DFT results

Calculations on the neutral point defect V_Li (next to 5 Li and 4 N) in Li16Nb2N8O in R-3 (supercell size: 27 atoms, reference: pure elements) with AM05 (remark: doubtful: it includes the strain energy of another functional's geometry) yield a ΔEf of 2.70 eV.